We ran DFT (PBE) on HfNiSi4 (P2/c) (under an applied pressure of 6 GPa) and found that its theoretical band gap is 0.0 eV.
We ran HSE06@PBE on GaP (R-3m) and found that its theoretical band gap is 1.4 eV. When GaP (zincblende, F-43m) is measured, the band gap is 2.25 eV (indirect).